Calculated properties

Nb2Rh2TlSb (space group No. 122) was studied in HSE, where its elastic constant C33 equals 261.6 GPa, its elastic constant C44 equals 68.51 GPa, its Poisson's ratio (Hill average) equals 0.328, its longitudinal speed of sound in a polycrystal equals 5.073 km/s, its transverse speed of sound in a polycrystal equals 2.564 km/s and its elastic Debye temperature equals 318.5 K.
SrEu4Ag5 (space group No. 123) (in the unit cell of SrCa4Ag5) was studied in r²SCAN, where its elastic constant C33 equals 66.52 GPa, its elastic constant C44 equals 25.58 GPa, its largest spin moment on one atom equals 6.988 μB, its Poisson's ratio (Hill average) equals 0.328, its longitudinal speed of sound in a polycrystal equals 3.083 km/s and its transverse speed of sound in a polycrystal equals 1.561 km/s.
Within rev-vdW-DF2, ZrSn2Se6 (space group No. 164) is found to have an elastic constant C33 of 31.86 GPa, an elastic constant C44 of 9.44 GPa, a Poisson's ratio (Hill average) of 0.250 and a hole mass (harmonic mean over directions) of 0.595 m_e.
Within HSE, GaAl4Sb2As3 (space group I-4m2) is found to have an elastic constant C33 of 100.9 GPa, an elastic constant C44 of 49.70 GPa, a Poisson's ratio (Hill average) of 0.249, a Vickers hardness (empirical estimate) of 5.990 GPa, a longitudinal speed of sound in a polycrystal of 5.287 km/s and a transverse speed of sound in a polycrystal of 3.055 km/s.